* BiSbOS2 (Cmme), Se substituting for S (4-fold site), 1 in 12: DD-RSH-CAM computed widest gap near the Fermi level 0.203 eV, computed gap between filled and empty levels 0.203 eV
* (100) RhIrLaAs₂ surface (#129), 4.3 Å film: HSE06 (remark: doubtful) work function 3.76 eV
* ordered ZnS₀.₄Te₀.₆ (#119), Hg at the Zn position (next to 4 S), 1 in 15: HSE06 (remark: doubtful: it includes the strain energy of another functional's geometry) substitution energy 1.22 eV
* Ta3PbS6 (P63/mcm), neutral Ta vacancy (site 2 of 2), 40-atom cell, from the pure elements: r2SCAN formation energy 4.70 eV
* ZrCrB (P4/nmm), (001) surface, 20.1 Å film: SCAN+rVV10 surface energy 1.97 J/m2
* Fe4CoGa2 (R-3m), (0001) surface, 5.8 Å film: PBEsol work function 4.04 eV
* Rh₅SiGe₂ (#26): HSE06 computed band gap 0.00 eV
* Cu₂AgSrSb₂ (#164), In at the Sb position, 1 in 8: PBEsol substitution energy 0.50 eV
* ordered In₀.₂₅Al₀.₇₅As (#24), neutral As on the In site, 32-atom cell, from the pure elements: OFR2 (remark: doubtful: it includes the strain energy of another functional's geometry) formation energy 1.91 eV
* Ti4Nb3 (I4/mmm), (101) surface, 9.7 Å film: r²SCAN+D3(BJ) computed band gap 0.00 eV
* (112̄0) ordered Hg₀.₂₅Zn₀.₇₅S surface (#156), 9.6 Å film: r2SCAN surface energy 0.37 J/m2
* Bi₂Sb₄SeTe₈ (#8), free-standing 2D crystal, 1 layer: rVV10 cleavage energy 0.43 J/m2